Calculated properties

| Compound | Space group | System | Theory | Remark | Result |
|---|---|---|---|---|---|
| kotulskite (palladium monotelluride) | - | (10-10) in-plane biaxial strain of -2.4% | HSE06 | - | DOS near E_F (about ±0.2 eV) 0.362 states/eV per atom; average electron speed at the Fermi level 6.918 10⁵ m/s; strain energy 7.671 meV per atom; mean biaxial stress (tension positive) -2.681 GPa |
| ordered Mo0.5W1.5Ta | Cmm2 | - | HISS+SOC | - | V/N 16.4 Å3/atom |
| bismuth arsenate (BiAsO4) | I41/a | -1.5% biaxial strain in (110), no Poisson relaxation | r²SCAN0 | - | calculated lowest direct bandgap 5.678 eV |
| Ga2Se5 | I4/m | - | HSE06 | - | calculated band gap E_g 2.34 eV |
| Si3Y2 | Fdd2 | fixed Sc2Si3 cell | TM | - | DOS near E_F (about ±0.2 eV) 0.338 states/eV per atom |
| SeTe2 | Pnnm | - | HSEsol | - | calculated band gap E_g 0.65 eV |
| BaSrB2S5 | P1 | - | LDA | doubtful: it includes the strain energy of another functional's geometry | ΔE_f -1.24 eV atom⁻¹ |
| In2Pd | I4/mcm | (100) in-plane biaxial strain of +1.6% | MACE-MPA-0 (machine-learned potential) | without LO-TO splitting | top zone-centre optical mode 170 cm^-1 |
| B4N3P | Cm | -0.5% biaxial strain in the (001) plane | evGW0@r²SCAN | - | calculated lowest direct bandgap 2.184 eV |
| LiNa2S4Ta | P-42m | -1% strain applied along the [100] axis | PET-OMat-S+D3(BJ) (machine-learned potential) | - | lowest zone-center optical phonon frequency (negative if imaginary) 19.15 cm^-1 |
| black phosphorus | - | -0.75% strain applied along the [100] axis | r²SCAN+D3(BJ) | - | longest P bond length in the first coordination shell 2.248 Å; mean ε_trans 0.306 % |
| ordered CuS0.5Te0.5 | P-4m2 | - | HSE06 | - | ΔE_f -0.11 eV atom⁻¹ |